reaction Ir(MeCp)(chd)* → Ir(cyclo[CH2CHCHCHCHCH])(MeCp)* + H* on Ir(211) precovered with 7.7 O per nm², 1.82 nm² cell, chd: 1,3-cyclohexadiene by r²SCAN+rVV10//rev-vdW-DF2 (remark: the same calculation in rev-vdW-DF2 missed its lab check on clean surfaces' barriers; the barrier may be far too high, as the path may not begin at the reactant's lowest pose) -> energy of the transition state relative to the gas-phase reactant -2.24 eV
elementary step Ru(acac)2(CO)₂(ads) → Ru(CH₃C(O)CHC(CH₂)O)(acac)(CO)₂(ads) + H(ads) on CH₃-precovered Ru(0001) (5.0 CH₃/nm²), 1.59 nm² cell, acac: acetylacetonate by optB88-vdW//rev-vdW-DF2 (remark: the same calculation in rev-vdW-DF2 missed its lab check on clean surfaces' barriers; any barrier to entering the layer is left out) -> energy of the transition state relative to the gas-phase reactant -1.63 eV
MoCl₅* → MoCl₄* + Cl* on Mo(321) precovered with 10.8 NH/nm², lateral cell area: 1.11 nm² by RPBE//rev-vdW-DF2 (remark: the saddle has no imaginary mode on a rigid slab; the layer rearranges into a higher form than its reference, and a lower one may exist) -> energy of the transition state relative to the gas-phase reactant -0.95 eV